{"formula": "vapor-phase ligand metathesis of WH(O)2Cl with AlH3 giving WH2(O)2 and AlH2Cl", "xc": "PBE0-D3(BJ)//ωB97X-D3(BJ)", "remark": "not checked against measurements", "reaction enthalpy at 298 K [kJ/mol]": -8.8}
{"formula": "the gas-phase ligand exchange TaHBr4 + BH3 → TaH2Br3 + BH2Br", "xc": "CCSD(T)//ωB97X-D3(BJ)", "remark": "not checked against measurements", "reaction enthalpy at 298 K [kJ/mol]": 55.0}
{"formula": "gas-phase silylation reaction Hf(N(CH3)2)4 + Si2H6 → Hf(N(CH3)2)3(SiH3) + SiH3N(CH3)2", "xc": "PW6B95-D3(BJ)//ωB97X-D3(BJ)", "remark": "not checked against measurements", "reaction enthalpy at 298 K [kJ/mol]": 31.8}
{"formula": "vapor-phase ligand metathesis of GeH3Cl with BH3 giving GeH4 and BH2Cl", "xc": "PW6B95-D3(BJ)//ωB97X-D3(BJ)", "remark": "not checked against measurements", "reaction enthalpy at 298 K [kJ/mol]": -35.2}
{"formula": "vapor-phase ligand metathesis of WH2Cl3 with SiH4 giving WH3Cl2 and SiH3Cl", "xc": "PW6B95-D3(BJ)//ωB97X-D3(BJ)", "remark": "not checked against measurements; a structure keeps a stray imaginary mode; strong spin-orbit coupling is left out", "reaction enthalpy at 298 K [kJ/mol]": 22.9}
{"formula": "Zn(C2H5)2 + NH2 → Zn(CH3CH)(C2H5) + NH3 (abstraction, gas phase)", "xc": "PBE0-D3(BJ)//ωB97X-D3(BJ)", "reaction enthalpy at 298 K [kJ/mol]": -51.4}
{"formula": "vapor-phase ligand metathesis of SiHCl3 with SiF4 giving SiCl3F and SiHF3", "xc": "PW6B95-D3(BJ)//ωB97X-D3(BJ)", "remark": "not checked against measurements", "reaction enthalpy at 298 K [kJ/mol]": 4.5}
{"formula": "vapor-phase ligand metathesis of IrH3F3 with AlH3 giving IrH4F2 and AlH2F", "xc": "PBE0-D3(BJ)//ωB97X-D3(BJ)", "remark": "not checked against measurements; a species has a lower, rearranged form; strong spin-orbit coupling is left out; a species is a high-lying quartet, not what would really form", "reaction enthalpy at 298 K [kJ/mol]": -192.6}
{"formula": "protolytic elimination of HBr from WH2Br3 + H2 to form WH3Br2 in the gas phase", "xc": "ωB97M-V//ωB97X-D3(BJ)", "remark": "this method missed its lab check on transition metals' reaction enthalpies; strong spin-orbit coupling is left out", "reaction enthalpy at 298 K [kJ/mol]": 98.7, "Gibbs energy of reaction at 100 °C and 1 bar [kJ/mol]": 90.1, "Gibbs energy of reaction at 200 °C and 1 bar [kJ/mol]": 87.4, "Gibbs energy of reaction at 300 °C and 1 bar [kJ/mol]": 84.8, "Gibbs energy of reaction at 400 °C and 1 bar [kJ/mol]": 82.2}
{"formula": "the gas-phase protolysis Ru(CH3)Cp(CO)2 + CH3CH2OH → Ru(CH3CH2O)Cp(CO)2 + CH4", "xc": "r2SCAN-D4//ωB97X-D3(BJ)", "remark": "the same calculation in ωB97M-V missed its lab check on transition metals' reaction enthalpies", "reaction enthalpy at 298 K [kJ/mol]": -9.2}
{"formula": "protolytic elimination of HF from In(CH3O)F2 + CH3OH to form In(CH3O)2F in the gas phase", "xc": "ωB97M-V//ωB97X-D3(BJ)", "reaction enthalpy at 298 K [kJ/mol]": 28.1, "Gibbs energy of reaction at 100 °C and 1 bar [kJ/mol]": 37.7, "Gibbs energy of reaction at 200 °C and 1 bar [kJ/mol]": 40.9, "Gibbs energy of reaction at 300 °C and 1 bar [kJ/mol]": 44.0, "Gibbs energy of reaction at 400 °C and 1 bar [kJ/mol]": 47.1}
{"formula": "gas-phase protolysis NbCp(CO)4 + HI → NbI(CO)4 + CpH", "xc": "ωB97M-V//ωB97X-D3(BJ)", "remark": "this method missed its lab check on transition metals' reaction enthalpies", "reaction enthalpy at 298 K [kJ/mol]": 104.6, "Gibbs energy of reaction at 100 °C and 1 bar [kJ/mol]": 95.0, "Gibbs energy of reaction at 200 °C and 1 bar [kJ/mol]": 92.5, "Gibbs energy of reaction at 300 °C and 1 bar [kJ/mol]": 90.0, "Gibbs energy of reaction at 400 °C and 1 bar [kJ/mol]": 87.7}